Compound; Case; Method; Remark; Result
bare ruthenium(0001); "reaction Ru(dmpd)2 → C14H21Ru* + H* (by C-H scission; Ru(dmpd)2 = bis(2,4-dimethylpentadienyl)ruthenium) at a full inhibitor layer of (dimethylamino)trimethylsilane (bound by SiMe3(NMe2) → SiC5H14N* + ½ H2; 1.9 per nm²), in-plane cell area 1.57 nm², pressure of the gas 10 Pa"; transition-state theory on rev-vdW-DF2//r2SCAN+rVV10; "not checked against measurements; an unconfirmed saddle; assumes that the H is carried off; the inhibitors move aside, over an unknown barrier; with estimated vibrations"; "lg(r_net / s⁻¹) per site, competing pathways excluded, T = 150 °C -11.4; lg(r_net / s⁻¹) per site, competing pathways excluded, T = 250 °C -9.8; lg(r_net / s⁻¹) per site, competing pathways excluded, T = 350 °C -8.6"
clean strained Ge(001)-(2×1), ε∥ = +1.5%; reaction SiH4(g) → SiH3* + H* (dissociative adsorption) at the two atoms of one dimer (bare Ge and bare Ge), cell cross-section 2.64 nm² parallel to the surface; transition-state theory on HSE06-D3(BJ)//r2SCAN+rVV10; r2SCAN+rVV10 missed its lab check on barriers; "base-10 logarithm of the per-site rate (s⁻¹, per free site) of barrier crossing from the gas at 1 Torr and 300 °C 1.3; base-10 logarithm of the per-site rate (s⁻¹, per free site) of barrier crossing from the gas at 1 Torr and 400 °C 1.6; base-10 logarithm of the per-site rate (s⁻¹, per free site) of barrier crossing from the gas at 1 Torr and 500 °C 1.8; log10 of the rate constant in s⁻¹ from the adsorbed state at 300 °C 6.8; log10 of the rate constant in s⁻¹ from the adsorbed state at 400 °C 7.6; log10 of the rate constant in s⁻¹ from the adsorbed state at 500 °C 8.2"
Hf0.5Zr0.5O2:In,Nb (12.5 and 12.5 cat%, respectively) in the monoclinic P21/c phase; σ = 0, single SQS configuration, Hf12Zr12In4Nb4O64; r²SCAN; not checked against measurements; "minimum pseudocubic lattice parameter 5.126 angstrom; second-longest pseudocubic lattice parameter 5.187 angstrom; longest edge of the pseudocubic cell 5.319 angstrom"
amorphous InGaZnO4 of low density (5.24 g/cm³); Ga atom (bonded to 4 O at 1.81 to 1.86 Å), defect-free, quenched sample 4; HSE06 on r2SCAN geometries; "such values missed their lab check; a learned potential made the glass"; ⁷¹Ga quadrupole coupling C_Q (eQV_zz/h) 16.5 MHz
a-In–Ga–Zn–O with cation ratio In:Ga:Zn = 1:3:2; "Ga atom (neighbours O at 1.81, 1.84, 1.87 and 1.91 Å; nearest metal Ga at 2.77 Å; 3.61 Å from the defect) at an O vacancy (charge +1; the missing O was bonded to 3 Ga; nearest metals Ga at 1.9 Å, Ga at 1.9 Å, Ga at 2.1 Å, Ga at 3.5 Å and Ga at 3.6 Å)"; HSE06 on r2SCAN geometries; "a learned potential made the glass; this form is never the stable one in HSE06"; "s-projected atomic spin population (PAW sphere) 0.006 electrons; p component of the local spin magnetization in the PAW sphere 0.006 electrons; l = 2 spin population in the atom's PAW augmentation sphere 0.001 electrons"
clean Si(100)-p(2×2) with buckled dimers; N atom (bonded to 3 Si of the surface) of reacted NF3 (split into N (on Si) and 3 × F (on Si)), surface coverage 0.85 nm⁻²; r2SCAN ΔSCF on r2SCAN+rVV10 geometries; other products may be lower; N 1s BE (vs. E_vac of the adsorbate-free surface, one-point calibration to experiment) 402.39 eV
OH-terminated α-cristobalite SiO2(101), 4.9 single SiOH/nm²; "reaction O-AlMe(OiPr)* → O-AlHMe* + Me2C=O (β-hydride elimination; following O-H* + AlMe2(OiPr) → O-AlMe(OiPr)* + CH4; the grafted Al is bonded to one O and one OH of the surface), cell cross-section 1.63 nm² parallel to the surface"; RPBE//r2SCAN+rVV10; "not checked against measurements; a higher saddle may lie on the way"; "barrier height 2.11 eV; reverse barrier from the adsorbed products 0.57 eV; overall energy barrier including desorption (largest rise from any state to a later one) 2.11 eV"
hydroxylated monoclinic HfO2(-111), with 2.3 terminal OH and 2.3 bridging OH per nm²; "F atom (in ClF, which has no bond to the surface; bonded to Cl; accepting an H bond from O) of reacted ClF3 (split into ClF2 (on Hf) and F (on Hf)), coverage 0.76 per nm²"; PBEsol ΔSCF on r2SCAN+rVV10 geometries; "its lab check passed, but had no case like this; other products may be lower; less sure, as electrons probably drifted into a level that the hole pulls down"; F 1s BE (vs. E_vac of the adsorbate-free surface, one-point calibration to experiment) 690.31 eV